Computed values

## amorphous In-Ga-Zn oxide (In:Ga:Zn = 1:3:6), O atom (bonded to 1 Ga and 2 Zn; 2.46 Å from the defect) at an O vacancy holding one H (charge +1; as H on metal; the missing O was bonded to 2 Ga and 2 Zn; nearest metals Zn at 1.8 Å, Ga at 1.9 Å, Ga at 2.4 Å, Zn at 2.4 Å and Ga at 3.5 Å)
HSE06 on r2SCAN geometries results
remark: such values missed their lab check; a learned potential made the glass
¹⁷O QCC (C_Q): 4.03 MHz